First-principles data

r2SCAN predicts that Ca2Cu7 (R-3m) has a width of the energy window where the principal components of Re ε differ in sign of 0.00 eV, a chroma in the L*a*b* color space of 7, a L* of 83.1, an a* (redness/greenness) of 2, a colour coordinate b* of 6 and a minimum ħω_p over polarizations of 4.20 eV. r2SCAN predicts that AsMgPt5 (P4/mmm) has a crystallographic density Dx of 16.08 g cm⁻³, an energy relative to competing phases of -26 meV atom⁻¹, an atomisation energy per atom of 5.23 eV per atom and a DOS at the Fermi level of 0.38 per eV per atom. strained cells' levels (r2SCAN, without spin-orbit coupling) gives BaN2Si (Cmce) a deformation potential E_def of the valence band of 3.1 eV. r2SCAN gives KPrTe4 (P4/nbm) a shear modulus of elasticity of 17 GPa and a modulus of elasticity in tension of 41 GPa.